tungsten mononitride (WN) (P6₃/mmc), (101̄0) facet, film 4.9 angstroms in thickness by PBE -> density of states within about 0.2 eV of the Fermi level 0.423 states/eV per atom
orthorhombic platinum monosilicide (Pnma), (100) facet, film 8.4 angstroms in thickness by PBEsol -> work function 5.01 eV [observed: PtSi (Pnma): work function 4.97 eV]
Ca2In2SbAs (Pm) by PBEsol -> density 4.902 g/cm³, mean distance to the nearest neighbour 2.875 Å, mean distance from Sb to its 7 nearest neighbours 3.096 Å, mean distance from As to its 7 nearest neighbours 3.021 Å
Sn₃NbS₈, two-dimensional (2D) nanosheet by r2SCAN (remark: doubtful: the cell and its end members may not have kept one structure) -> energy of mixing from SnS2 and NbS2 as such sheets 60.93 meV/atom